DFT (PBEsol) run on CuCo6Ta [P4/mmm], +1% uniaxial strain along [001] finished: density of states within about 0.2 eV of the Fermi energy = 1.041 states/eV per atom, spin polarization P close to the Fermi level = -81.94 %, maximum site-projected spin moment = 1.706 μB, energy difference ΔE with respect to the unstrained lattice = 0.625 meV atom⁻¹, uniaxial stress (tension positive) = 1.853 GPa
HSEsol run on Au6Si [R-3m] finished: density of states within about 0.2 eV of the Fermi energy = 0.224 states/eV per atom
hybrid DFT (HSE06) run on MoCdN2 [P6_3mc] finished: density of states within about 0.2 eV of the Fermi energy = 0.093 states/eV per atom
DFT (r2SCAN) run on rammelsbergite (NiAs2) [Pnnm], +2.25% biaxial strain in the (001) plane, other dimensions held finished: density of states within about 0.2 eV of the Fermi energy = 0.396 states/eV per atom, energy difference ΔE with respect to the unstrained lattice = 13.46 meV atom⁻¹, average in-plane stress (tensile positive) = 5.805 GPa
hybrid DFT (HSE06) run on L12 InNi3, +4.5% shear strain between [001] and [110] finished: density of states within about 0.2 eV of the Fermi energy = 0.317 states/eV per atom, spin polarization P close to the Fermi level = -6.02 %, maximum site-projected spin moment = 0.581 μB, energy difference ΔE with respect to the unstrained lattice = 8.329 meV atom⁻¹, τ_shear = 4.402 GPa
DFT (PBEsol) run on AlGaCo2Ir2Hf2 [P-4m2], -2.4% biaxial strain in the (001) plane, other dimensions held finished: density of states within about 0.2 eV of the Fermi energy = 0.473 states/eV per atom, spin polarization P close to the Fermi level = 13.93 %, maximum site-projected spin moment = 0.775 μB, average in-plane stress (tensile positive) = -11.74 GPa
DFT (PBEsol) run on VGa2 [P6222] finished: density of states within about 0.2 eV of the Fermi energy = 0.864 states/eV per atom
DFT (PBEsol) run on CoFe6Si [P4/mmm], +0.5% biaxial strain in the (110) plane finished: density of states within about 0.2 eV of the Fermi energy = 0.738 states/eV per atom, spin polarization P close to the Fermi level = -11.41 %, maximum site-projected spin moment = 2.387 μB, energy difference ΔE with respect to the unstrained lattice = 0.422 meV atom⁻¹, average in-plane stress (tensile positive) = 1.131 GPa
hybrid DFT (HSE06) run on Al3CuRu [I4mm] finished: density of states within about 0.2 eV of the Fermi energy = 0.171 states/eV per atom
DFT (PBEsol) run on GaFe5 [P-3m1] finished: density of states within about 0.2 eV of the Fermi energy = 0.783 states/eV per atom, spin polarization P close to the Fermi level = -29.44 %, maximum site-projected spin moment = 2.318 μB
DFT (PBEsol) run on Co7Nb2 [C2/m], -0.8% biaxial strain in the (100) plane finished: density of states within about 0.2 eV of the Fermi energy = 1.516 states/eV per atom, spin polarization P close to the Fermi level = -43.08 %, maximum site-projected spin moment = 0.893 μB, energy difference ΔE with respect to the unstrained lattice = 1.230 meV atom⁻¹, average in-plane stress (tensile positive) = -1.829 GPa
WC run on NbHfGe2 [P-6m2], at 5 GPa finished: density of states within about 0.2 eV of the Fermi energy = 0.519 states/eV per atom, Fermi velocity averaged over the Fermi surface = 5.180 10⁵ m/s
hybrid DFT (HSE06) run on Ti2CSn [Ama2] finished: density of states within about 0.2 eV of the Fermi energy = 0.472 states/eV per atom
rMS-RPBEl run on AuSO4 [I-4] (remark: doubtful: it relaxed to a cell whose proportions differ from the given one's by over 8%) finished: density of states within about 0.2 eV of the Fermi energy = 0.690 states/eV per atom
hybrid DFT (HSE06) run on Al3Cu3Ir [R3m] finished: density of states within about 0.2 eV of the Fermi energy = 0.344 states/eV per atom
hybrid DFT (HSE06) run on RhMoTi2 [Fm-3m], on the lattice of Ti2MoCo finished: density of states within about 0.2 eV of the Fermi energy = 0.535 states/eV per atom, Fermi velocity averaged over the Fermi surface = 5.268 10⁵ m/s
hybrid DFT (HSE06) run on SnAgNi2 [Amm2] finished: density of states within about 0.2 eV of the Fermi energy = 0.337 states/eV per atom
SCAN+rVV10 run on CuZnAs [P63mc] finished: density of states within about 0.2 eV of the Fermi energy = 0.067 states/eV per atom
BLYP run on FeNaP [P4/nmm], at 1.5 GPa finished: density of states within about 0.2 eV of the Fermi energy = 0.385 states/eV per atom
DFT (LDA) run on Ti6SiC2 [P-6] finished: density of states within about 0.2 eV of the Fermi energy = 0.546 states/eV per atom
MS-PBEl run on Ag2AuSn4 [R-3m], at 2.5 GPa finished: density of states within about 0.2 eV of the Fermi energy = 0.414 states/eV per atom
SCAN run on CoRhNi4Zn2C2 [I4/mmm] finished: density of states within about 0.2 eV of the Fermi energy = 0.664 states/eV per atom
optPBE-vdW run on Zn4FeMn [Immm], +3.38% shear strain between [100] and [001] finished: density of states within about 0.2 eV of the Fermi energy = 0.562 states/eV per atom, spin polarization P close to the Fermi level = -42.47 %, maximum site-projected spin moment = 3.093 μB
r2SCAN+D3(BJ) run on In4S3Se2Te [Cm] finished: density of states within about 0.2 eV of the Fermi energy = 0.120 states/eV per atom
AM05 run on PtLuC2 [P4/nmm], on the lattice of LuNiC2 finished: density of states within about 0.2 eV of the Fermi energy = 0.202 states/eV per atom
r2SCAN+D3(BJ) run on TaNbS2Se2 [C2/m] finished: density of states within about 0.2 eV of the Fermi energy = 0.533 states/eV per atom
DFT (r2SCAN) run on AgAu6Fe2 [C2/m] finished: density of states within about 0.2 eV of the Fermi energy = 0.631 states/eV per atom, spin polarization P close to the Fermi level = -63.47 %, maximum site-projected spin moment = 3.514 μB
DFT (r2SCAN) run on A15 IrTi3 [Pm-3n], +0.75% uniaxial strain along [110] (remark: doubtful: the cells may differ in a second way, such as a distortion that only some of them made, so their differences needn't come from the stated change) finished: density of states within about 0.2 eV of the Fermi energy = 1.136 states/eV per atom
hybrid DFT (HSE06) run on Ta3TiC2Ge2 [P3m1] finished: density of states within about 0.2 eV of the Fermi energy = 0.378 states/eV per atom, Voigt–Reuss–Hill shear modulus = 92.12 GPa, modulus of elasticity (Hill average) = 241.1 GPa, elastic constant C11 = 280.4 GPa, elastic constant C12 = 173.2 GPa, elastic constant C13 = 162.6 GPa
DFT (PBEsol) run on CoMn2Ge [P4/mmm] finished: density of states within about 0.2 eV of the Fermi energy = 0.835 states/eV per atom, Fermi velocity averaged over the Fermi surface = 2.227 10⁵ m/s, spin polarization P close to the Fermi level = -23.91 %, maximum site-projected spin moment = 2.204 μB, orbital magnetic moment of the most magnetic element = 0.020 μB
DFT (PBEsol) run on MgY2Cu2 [P4/mbm] finished: density of states within about 0.2 eV of the Fermi energy = 1.019 states/eV per atom
optB86b-vdW run on SiMnSe4 [C2/m], +0.5% biaxial strain in the (100) plane finished: density of states within about 0.2 eV of the Fermi energy = 0.245 states/eV per atom, spin polarization P close to the Fermi level = -14.61 %, maximum site-projected spin moment = 2.878 μB